crystal, case, theory, remark, shortest C_ads–W_surf bond distance [Å], shortest H_ads–W_surf bond distance [Å], shortest Al_ads–O_surf bond distance [Å], largest change in Al-C bond length on adsorption [Å], largest change in C-H bond length on adsorption [Å]
"AlEt3 adsorbed on W(110), with half a layer of O in threefold hollows (2×1)", "coverage 0.88 per nm², intact", r²SCAN+rVV10, "at best metastable, as a reacted form is lower in r2SCAN+rVV10", 2.46, 1.97, 1.89, 0.160, 0.055